## Be2Cd2HgSe5 in P3m1
HSE06 results
calculated Eg: 0.91 eV

## In4SSeTe2 in Pm
SCAN results
calculated Eg: 0.52 eV

## CaO3Sr2 in P-3m1, under biaxial strain of +1.2% in the (0001) plane
GW (G0W0@PBE) results
calculated Eg: 5.18 eV

## diphosphorus trisulfide in P21/c, same cell size and shape as P2Se3
PBE+D3(BJ) results
calculated Eg: 1.47 eV

## Ge5Si7 in Cm, +1% (001) biaxial strain, out-of-plane dimension fixed
GLLB-SC results
calculated Eg: 0.84 eV

## AlEu2Hg in Fm-3m
PBE results
calculated Eg: 0.00 eV

## AuYSeTe in P3m1, at 2 GPa
PBE results
calculated Eg: 0.00 eV

## silicon-I
PBEsol+SOC results
calculated Eg: 0.45 eV
experiment: band gap 1.12 eV (cubic, 298 K)

## silica in P1, under biaxial strain of -3.6% in the (001) plane
PBE0@PBE results
calculated Eg: 8.32 eV
experiment: unstrained SiO2 (amorphous, fused silica): band gap 8.9 eV

## NdOI in P4/nmm, at 8 GPa
r²SCAN results
calculated Eg: 1.55 eV

## BiGaInSb in R3m
rSCAN results
calculated Eg: 0.00 eV

## InF3 in Pm-3m, on the lattice of ScF3
SCAN results
calculated Eg: 5.24 eV
experiment: unstrained InF3 (R-3c): band gap 8.2 eV

## Ge2NiPd in Pmc21, uniaxially strained by -2.25% along [010]
LDA results
calculated Eg: 0.00 eV

## Ge3N8Si3 in P-6, under biaxial strain of -1% in the (0001) plane
LAK results
calculated Eg: 4.32 eV

## Cd2SeTe in P-4m2
RPBE+D3+SOC results
calculated Eg: 0.36 eV

## AlCr2NbSe6 in R3
HSEsol results
calculated Eg: 0.00 eV